Computed values

The reaction AlEt3 → C6H14Al* + H* (by C-H scission; AlEt3 = triethylaluminium) at a full inhibitor layer of butanethiol (bound by BuSH → C4H9S* + ½ H2; 5.9 per nm²) on clean molybdenum (110) surface (at a gas pressure of 10 Pa, in a 1.54 nm² simulation cell) was studied in transition-state theory on r2SCAN+rVV10 (remark: not checked against measurements; a structure isn't fully relaxed; from a constrained structure, not a true saddle; the inhibitors move aside, over an unknown barrier; with estimated vibrations), where its kB T² d ln k/dT for the reaction from the adsorbed state at 250 °C equals 2.92 eV, its base-10 logarithm of the Arrhenius A factor for reaction from the adsorbed precursor state in s⁻¹ at 250 °C equals 10.7, its log10 of the first-order rate constant for reaction of the adsorbed species, in s⁻¹, at 250 °C equals -17.5 and its log10 γ (γ = reaction probability per collision) at 250 °C equals -30.7.
Within PBEsol, Sn-substituted anatase TiO2 (1 Sn on Ti sites per 8 formula units) (-2% biaxially strained (001) film, P-42m structure, axes as in the parent anatase cell, taking a ≤ b) (remark: the same calculation in r2SCAN+rVV10 missed its lab check; r2SCAN+rVV10 missed a lab check of how strain shifts anatase's soft mode) is found to have a soft TO mode frequency for E ∥ a of 255 1/cm, a frequency of the b-polarised soft phonon of 255 1/cm, a c-axis soft-mode frequency of 291 1/cm, a fractional soft-mode contribution to ε_ion along a of 0.50, a soft-mode fraction of the ionic dielectric tensor component ε_ion,bb of 0.50 and a soft-mode fraction of the ionic dielectric tensor component ε_ion,cc of 0.35.
the metal-to-metal interface of fcc Cu(111) with an interfacial C dose of 3 × 10¹⁴ at/cm² (bottom-to-top order, close-packed directions parallel, both leads aligned) was studied in r2SCAN (remark: an idealized interface), where its electrons lost per unit area by the C (Bader analysis, negative if gained) equals -1.8 e/nm².
Within B2GP-PLYP-D3(BJ)//ωB97X-D3(BJ), the gas-phase dissociation AlMe(NH2) → AlMe + NH2 (remark: not checked against measurements) is found to have a bond dissociation energy at 0 K of 3.00 eV.
The removal of one surface atom as AlF3(g) on initially bare amorphous Al2O3, after adsorbing 7.2 HF per nm² (1.11 nm² cell) was studied in r2SCAN+rVV10 (remark: not checked against measurements; a rebuilt layer, which a real surface needn't reach; an upper bound; one patch of a glass that a learned potential made), where its removal energy at the easiest site found, with any ligands taken from the surface equals 4.51 eV.
The reaction N-H* + Sn(NMe2)4 → N-Sn(NMe2)3* + HNMe2 (first ligand exchange) on β-Si3N4(0001) terminated with 6.0 NH2 and 6.0 NH groups per nm² (lateral cell area of 1.50 nm²) was studied in r2SCAN+rVV10 (remark: this method missed its lab check on barriers; a higher saddle may lie on the way; includes a rearrangement after desorption), where its ΔE‡_overall, largest rise from any state to a subsequent one, desorption step included equals 1.00 eV.
the gas-phase protolysis Ir(acac)(CO)2 + H2O2 → Ir(OOH)(CO)2 + Hacac (Hacac: acetylacetone (enol), acac: acetylacetonate) was studied in PW6B95-D3(BJ)//ωB97X-D3(BJ) (remark: the same calculation in ωB97M-V missed its lab check on transition metals' reaction enthalpies), where its 298 K reaction enthalpy equals 100.6 kJ mol⁻¹.
O vacancy decorated with 2 H atoms near the amorphous Al2O3/amorphous InGaZn4O7 interface (1.9 Å into the a-Al2O3 from interface 1) was studied in HSE06 (remark: one site in one model), where its total spin magnetisation in charge state 0 equals 0.00 μ_B.
Zinc substituting for silicon (Zn(Si)) in 4H-SiC (lowest-energy configuration for each charge state) was studied in DD-r2SCAN (remark: not checked against measurements), where its algebraically smallest eigenvalue of Pij, the elastic dipole tensor, in the -1 charge state with EF at the valence-band edge (positive if the crystal expands) equals 2.2 eV, its intermediate principal value of the force dipole tensor (elastic dipole, positive for dilation of the crystal) in the -1 charge state, EF at the valence band top equals 8.5 eV and its P1 in the -1 charge state for EF = Ev (elastic dipole principal values ordered P1 ≥ P2 ≥ P3, positive for dilatation of the crystal) equals 13.0 eV.
Within PBEsol + Boltzmann transport, the aluminum-terminated (110) face of theta-phase CuAl2 after adsorption of one titanium atom per cell (cut with its top layer 1.35 Å above the next (Al) layer, termination variant 1, 163 Å² surface cell) (remark: the same calculation in r2SCAN missed its lab check on pure metals) is found to have a 1 - p (0 for a specular surface) of 0.553, a (ρ_film − ρ0)·t/2 for a thick film with two identical surfaces, averaged over current directions of 6.90 μΩ cm nm, a resistivity size-effect coefficient per surface, Δρ × t, thick-film limit, transport along [001] of 6.02 μΩ cm nm, a resistivity size-effect coefficient per surface, Δρ × t, thick-film limit, transport along [1-10] of 7.80 μΩ cm nm, a cross section for diffuse scattering per defect of 28.8 Å² and an increase in ρt over the clean surface, normalized to 1 defect per nm² of 3.60 μΩ cm nm.
MoO2Cl2 adsorbed on a full inhibitor layer of bis(dimethylamino)dimethylsilane (bound by SiMe2(NMe2)2 + H* → SiC4H12N* + C2H7N; 2.1 per nm²) on amorphous SiO2 with 4.1 OH per nm² (1.45 nm² cell, gas at 10 Pa) was studied in transition-state theory on HSE06-D3(BJ)//r2SCAN+rVV10 (remark: not checked against measurements; one patch of a glass that a learned potential made; the slab has a lower form; with estimated vibrations), where its log10(θ) at adsorption-desorption equilibrium for the intact molecule, 400 °C, reactions ignored equals -7.5.
monoclinic (P21/c) HfO2 with Al on 6.25% of the cation sites and Nb on 6.25% of the cation sites (stress-free, one quasi-random Hf28Al2Nb2O64 cell) was studied in LDA (remark: not checked against measurements), where its energy relative to the polar o-phase (Pca2_1) equals -50.7 meV per formula unit.
the reaction N2H4* → NH2NH* + H* on Ir(111) precovered with 1.2 (MeCp) per nm² (1.61 nm² cell) was studied in optB88-vdW//rev-vdW-DF2 (remark: the same calculation in rev-vdW-DF2 missed its lab check on clean surfaces' barriers), where its activation barrier relative to the adsorbed reactant equals 0.78 eV and its activation barrier for the back reaction starting from separately adsorbed products equals 0.92 eV.
gaseous Ru(allyl) (name: (allyl)ruthenium) was studied in binary-encounter-Bethe (BEB) theory on Hartree-Fock orbitals with an ωB97M-V threshold (remark: not checked against measurements; Hartree-Fock's electronic state may differ from DFT's), where its total electron impact ionisation cross-section at 8 eV equals 0.166 Å², its total electron impact ionisation cross-section at 10 eV equals 0.849 Å², its total electron impact ionisation cross-section at 12 eV equals 2.11 Å², its total electron impact ionisation cross-section at 15 eV equals 4.06 Å², its total electron impact ionisation cross-section at 20 eV equals 7.18 Å² and its total electron impact ionisation cross-section at 30 eV equals 11.3 Å².
Mercury substituting for gallium (Hg(Ga)) in InGaZnO4 (space group P2/m) (ordered cations, spin moment of 0 μB in the +1 charge state and 1 μB in the 0 charge state) was studied in HSE06 (remark: such values missed their lab check), where its lattice relaxation energy in charge state +1, starting from the relaxed structure of charge state 0 equals 0.68 eV, its Huang–Rhys factor S for relaxation in charge state +1 from the geometry of charge state 0 equals 14, its effective phonon energy ħΩ in charge state +1, along the +1/0 configuration coordinate equals 39 meV, its lattice relaxation energy in charge state 0, starting from the relaxed structure of charge state +1 equals 0.82 eV, its Huang–Rhys factor S for relaxation in charge state 0 from the geometry of charge state +1 equals 18 and its effective phonon energy ħΩ in charge state 0, along the +1/0 configuration coordinate equals 39 meV.
Within r2SCAN ΔSCF on r2SCAN+rVV10 geometries, a Cl atom (bonded to 3 Ru of the surface) of reacted SiHCl3 (split into Cl2Si (on O and Ru), H (on Ru) and Cl (on Ru)) on Ru(0001)-(2×2) with 0.25 ML of O in hcp sites (θ = 0.99 nm⁻²) (remark: its lab check passed, but had no case like this; other products may be lower) is found to have a BE(Cl 2p3/2) relative to the Fermi edge with single-line experimental calibration of 198.64 eV.
Within r2SCAN+rVV10//rev-vdW-DF2, the reaction Ti(CH3CH(CH3)O)4* → Ti(CH3CH(CH3)O)3(CH3C(CH3)O)* + H* on Al-terminated Al3Ti(110) (remark: the same calculation in rev-vdW-DF2 missed its lab check) is found to have an activation barrier relative to the adsorbed reactant of 1.77 eV and an apparent activation energy relative to the gas-phase reactant of -1.71 eV.
a polar tetragonal (P4mm) BaTiO3(001) slab between the (001) faces of two short-circuited platinum electrodes (17 cation planes thick, ending in BaO, fcc Pt strained to fit the film, abrupt single-domain model) was studied in r2SCAN+rVV10 (remark: not checked against measurements), where its E⊥ in the film (normal to the film plane, negative if opposing P) equals 1.4 MV/cm.
An ordered monolayer of the phosphonic acid C6H7O3P (R-PO(OH)2 → RPO3H* + ½ H2, R = phenyl) on bare Au(111) substrate (3.92 molecules per square nanometre, with 2 in the computational cell) was studied in rev-vdW-DF2 (remark: this kind of calculation missed its lab check; such tilts were far too large; without the herringbone reconstruction), where its average cant angle of the tails, measured from the surface normal equals 14 °.
Within CCSD(T)//ωB97X-D3(BJ), the gas-phase dissociation ZnH(OEt) → Zn(OEt) + H (remark: not checked against measurements) is found to have a bond dissociation energy at 0 K of 3.47 eV.
Within a collision-limit estimate on r2SCAN-D4//PBE0-D3(BJ), the gas-phase reaction Hf(OH)4 → Hf(OH)3 + OH (remark: not checked against measurements) is found to have a log₁₀ of the upper-bound high-pressure-limit rate coefficient in s⁻¹ at 200 °C of -41.2, a log₁₀ of the upper-bound high-pressure-limit rate coefficient in s⁻¹ at 300 °C of -31.1 and a log₁₀ of the upper-bound high-pressure-limit rate coefficient in s⁻¹ at 400 °C of -24.1.
Within LDA, zinc blende Al0.67Sc0.33N with Ti on 6.25% of the cation sites and compensating vacancies on 2.08% of the cation sites (stress-free, one quasi-random Al28Sc16Ti3N48 cell) (remark: not checked against measurements) is found to have an a-axis lattice constant of 4.515 angstrom.
Within PBEsol on rescaled r2SCAN geometries, a freestanding [100]-oriented nanowire, 1.2 nm in diameter, of CoSi2 (space group Fm-3m) (48 atoms per unit cell, composition Co16Si32) (remark: functionals differ widely on its moments; its moments gain little, and may vanish with more k-points) is found to have an electronic density of states at the Fermi energy, N(EF) of 0.384 states/(eV atom).
the reaction 3 Cu(P(CH3)3)Cp(g) + 4 Al(C2H5)3(g) → Cu3Al(s) + 3 AlCp(g) + 3 P(CH3)3(g) + 12 C2H4(g) + 6 H2(g) was studied in rev-vdW-DF2 (remark: this method missed its lab check, putting depositions too far uphill), where its electronic contribution to the reaction energy equals 10.97 eV, its reaction free energy ΔG(T = 200 °C, pi = 1 bar for each gas) equals -1.28 eV, its reaction free energy ΔG(T = 300 °C, pi = 1 bar for each gas) equals -3.43 eV and its reaction free energy ΔG(T = 400 °C, pi = 1 bar for each gas) equals -5.56 eV.